Calculated properties

| Compound | Symmetry | Case | Method | Remark | Result |
|---|---|---|---|---|---|
| amorphous InGaZnO4 with 6.9 OH per nm² | - | band of the bend of OH bonded to Ga (one mode per cell) at the reacting site before the step O-Si(SiCl3)Cl2* + H2O → O-Si(SiCl3)Cl(OH)* + HCl (earlier: Si2Cl6 binds at O-H and loses Cl as HCl; SiCl3 = trichlorosilyl), 1.2 nm² cell | r2SCAN+rVV10 | such values missed their lab check in r2SCAN+rVV10; one small patch, and a learned potential made the glass | harmonic frequency 864 cm⁻¹ |
| H-terminated Si(001)-(2×1) | - | band of the bend of GeH bonded to B, Ge and two Si (mixed with the Ge-B stretch of BH2 bonded to two Ge; 2 modes per cell) at the reacting site after the step BH3(g) + H* → BH2* + H2(g) (at a surface Ge atom next to Ge), 2.4 nm² cell | r2SCAN+rVV10 | the product may have lower forms | harmonic band position averaged over modes with intensities as weights 547 cm⁻¹; vibrational wavenumber in the harmonic approximation with hydrogen exchanged for deuterium 394 cm⁻¹ |
| 4H-SiC | - | chlorine incorporated on the carbon sublattice neighboring phosphorus incorporated on the silicon sublattice, 4H polytype, charge +1, Cs symmetry, local vibrational mode: the 3rd highest of 3, mostly of atoms other than the defect's P, in a phonon gap | HSE06 at r2SCAN's lattice | its lab check passed, but had no case like this | harmonic vibrational frequency 680 cm⁻¹ |
| HfO2 | Pca21 | vacancy of O next to interstitial H, charge -3, at a 3-fold site of O, C1 symmetry, local vibrational mode: the 2nd highest of 3 | PBEsol at r2SCAN's lattice | the structure may be metastable in r2SCAN | harmonic vibrational frequency 1163 cm⁻¹ |
| α-cristobalite SiO2(101) with 4.9 single silanols per nm² | - | band of the antisymmetric Si-O stretch of O bonded to Mg and two Si (one mode per cell) at the reacting site after the step Mg-O-H* + HfCl4 → Mg-O-HfCl3* + HCl (earlier: MgCp2 binds at O-H and loses Cp as CpH, then H2O replaces the grafted group's Cp with OH, releasing CpH), 1.6 nm² cell | r2SCAN+rVV10 | such values missed their lab check in r2SCAN+rVV10; the product may have lower forms | harmonic frequency 1016 cm⁻¹; vibrational wavenumber in the harmonic approximation with hydrogen exchanged for deuterium 1015 cm⁻¹ |
| (0001) surface of β-Si3N4 bearing 6.0 NH2 and 6.0 NH per square nanometer | - | gain peak (mostly the C-C stretch of CH bonded to two C) in the infrared difference spectrum (after less before, reacting groups only, field normal to the surface, 20 cm-1 line width) of the step N-H* + SiPh(OMe)3 → N-SiPh(OMe)2* + MeOH, 1.5 nm² cell | r2SCAN+rVV10 | such values missed their lab check in r2SCAN+rVV10; the product may have lower forms | harmonic frequency 1139 cm⁻¹ |
| bare Cu(111) | - | band of the antisymmetric Si-C stretch of CH3 bonded to Si (mixed with the rock of CH3 bonded to Si; 2 modes per cell) at the reacting site after the step SiMe3(NMe2) → SiMe3* + NMe2*, 0.9 nm² cell | r2SCAN+rVV10 | such values missed their lab check in r2SCAN+rVV10; the product may have lower forms | harmonic band position averaged over modes with intensities as weights 669 cm⁻¹; vibrational wavenumber in the harmonic approximation with hydrogen exchanged for deuterium 557 cm⁻¹ |
| hydroxylated hexagonal La2O3(0001) with 10.0 × 10¹⁴ OH per cm² | - | band of the O-H stretch of weakly hydrogen-bonded OH bonded to three La (the higher in wavenumber of 2 such; 2 modes per cell) at the reacting site before the step O-H* + MoO2Cl2 → O-MoO2Cl* + HCl, 1.2 nm² cell | PBEsol | such values missed their lab check in r2SCAN+rVV10; one of several forms of this termination | harmonic band position averaged over modes with intensities as weights 3480 cm⁻¹ |
| 2H-MoS2 | - | oxygen incorporated on the sulfur sublattice neighboring titanium incorporated on the molybdenum sublattice, 2H polytype, at the measured lattice, charge 0, Cs symmetry, local vibrational mode: the highest of 4 | r²SCAN | - | harmonic vibrational frequency 561 cm⁻¹; harmonic vibrational frequency with ¹⁸O substituted for ¹⁶O at the defect O atom 535 cm⁻¹ |
| Al2O3 (amorphous, surface OH: 7.2 nm⁻²) | - | band of the O-H stretch of weakly hydrogen-bonded OH bonded to Al (one mode per cell) at the reacting site after the step O-H* + HfCl4 → O-HfCl3* + HCl, 1.1 nm² cell | rev-vdW-DF2 | such values missed their lab check in r2SCAN+rVV10; one small patch, and a learned potential made the glass; other bonds also changed, which the equation doesn't show; the product may have lower forms | harmonic frequency 3672 cm⁻¹ |
| Ru(0001) + 1/4 ML O (hcp hollows, 2×2) | - | band of the bend of CH bonded to two C and Pt (the 7th highest in wavenumber of 7 such; 2 modes per cell) at the reacting site after the step Pt(MeCp)Me3 → Pt(MeCp)Me2* + Me*, 1.0 nm² cell | r2SCAN+rVV10 | such values missed their lab check in r2SCAN+rVV10; the product may have lower forms | harmonic band position averaged over modes with intensities as weights 795 cm⁻¹; vibrational wavenumber in the harmonic approximation with hydrogen exchanged for deuterium 610 cm⁻¹ |
| otherwise H-covered Ge(001)-2×1 | - | band of the umbrella of GeH3 bonded to Ge (2 modes per cell) at the reacting site after the step Ge2H6(g) → GeH3* + GeH3* (at the two atoms of one dimer (bare Ge and bare Ge)), 2.6 nm² cell | rev-vdW-DF2 | the product may have lower forms | harmonic band position averaged over modes with intensities as weights 733 cm⁻¹ |